Computed values

Compound & Space group & Case & Functional & Result \\
\hline
Li8MgAl10O20 & P-1 & - & DFT (r2SCAN) & volume 8.2 Å³/atom \\
(102) BeFe2Ir4Mg surface & I4_1/amd & - & DFT (r2SCAN) & work function 4.80 eV \\
MgBe2N2 & P63/mmc & - & DFT (r2SCAN) & formation energy -1.14 eV/atom \\
TiVSb4 & P2/m & (101) surface & DFT (r2SCAN) & surface energy 0.78 J/m2 \\
zircon-type LuO4V & I4_1/amd & - & DFT (r2SCAN) & electron self-trapping energy 0.23 eV; depth of the self-trapped electron's level 1.10 eV \\
Mo6Ni6C & Fd-3m & - & DFT (r2SCAN) & density 9.84 g/cm³; energy above competing phases -5 meV/atom; cohesive energy 5.39 eV/atom; states at Fermi level 0.96 per eV per atom \\
Nb12O19Rb4 & I4/mmm & - & DFT (r2SCAN) & magnetic moment 0.00 μB/atom \\
Lu2Zr2O7 & P-1 & no spin & DFT (r2SCAN) & formation energy -3.72 eV/atom \\
K2AgSb & Cmcm & interstitial H & the study of a defect (r2SCAN, against HSE06's band edges) & defect's formation energy in mid-gap, under the growth that favours it 1.45 eV \\
In3SbSe6 & C2/m & - & r2SCAN+rVV10 & magnetic moment 0.00 μB/atom \\
(0001) CSeTa2 surface & P-3m1 & - & DFT (r2SCAN) & work function 4.78 eV \\
(100) BaLi2S4Si surface & I-42m & - & DFT (r2SCAN) & ionization potential 6.28 eV \\